Compound  Space group  Method  Remark  Formation energy [eV per atom]
Sr2HfRuO6  I4/m  r2SCAN  -  -2.9
RuVO4  P21/c  PBEsol  -  -1.6
Co2Zn3O5  P-1  PBE+U  -  -1.5
Ga2CO  P3m1  LDA  doubtful: it includes the strain energy of another functional's geometry  -0.5
RuAg  Cmmm  revPBE  doubtful: it includes the strain energy of another functional's geometry  0.7
TaNbN2  Imm2  PW91  -  -1.2
MoReTe4  P-6m2  LDA  doubtful: it includes the strain energy of another functional's geometry  0.0
HfZr3C4  Pm-3m  PET-OMat-S (machine-learned potential)  -  -0.9